When Co(PF3)4(a) → Co(PF3)3(a) + PF3(a), CoAl(110), Al/Co termination is calculated with optB88-vdW//rev-vdW-DF2 (remark: the same calculation in rev-vdW-DF2 missed its lab check), the activation barrier relative to the adsorbed reactant is 0.30 eV.
We ran r²SCAN+rVV10//rev-vdW-DF2 on *CH2C(O)NC → *CHC(O)NC + *H over Ru(10-15) (remark: the same calculation in rev-vdW-DF2 missed its lab check) and found that its activation barrier relative to the adsorbed reactant is 0.73 eV.
We ran rev-vdW-DF2 on *Si2H6 → *SiH3SiH2 + *H on Rh(111) predosed with chlorine to 4.0 atoms nm⁻² (surface cell area 1.01 nm²) (remark: this method missed its lab check on clean surfaces' barriers; it may split as it lands; the saddle is mainly another motion than the bond's breaking) and found that its activation barrier relative to the adsorbed reactant is 0.01 eV.
When the reaction MoCp2(NH)* → MoCp(NH)* + (Cp)* on Mo/N-terminated β-Mo2N(001) is calculated with optB88-vdW//rev-vdW-DF2 (remark: the same calculation in rev-vdW-DF2 missed its lab check; the program warned about an electronic state; the barrier may be far too high, as the path may not begin at the reactant's lowest pose), the activation barrier relative to the adsorbed reactant is 0.65 eV.
When BHOCH(CH2N(CH3)2)(CH3)* → dmap* + BH* on Ni(111) (dmap: 1-dimethylamino-2-propoxide) is calculated with optB88-vdW//rev-vdW-DF2 (remark: the same calculation in rev-vdW-DF2 missed its lab check), the activation barrier relative to the adsorbed reactant is 1.31 eV.
When the decomposition of surface-bound CHNH2 to surface-bound NH2 and CH on silicon-terminated C54-TiSi2(111) is calculated with rev-vdW-DF2 (remark: this method missed its lab check), the activation barrier relative to the adsorbed reactant is 1.07 eV.
We ran optB88-vdW//rev-vdW-DF2 on *CH3N(CH3)CHO → *CH3N(CH)CH3 + *O over Cu(111) (remark: the same calculation in rev-vdW-DF2 missed its lab check) and found that its activation barrier relative to the adsorbed reactant is 1.75 eV and its apparent activation energy relative to the gas-phase reactant is 1.00 eV.
We ran RPBE//rev-vdW-DF2 on the reaction SiCl2F* → SiClF* + Cl* on Si-terminated NiSi2(111) and found that its activation barrier relative to the adsorbed reactant is 0.98 eV.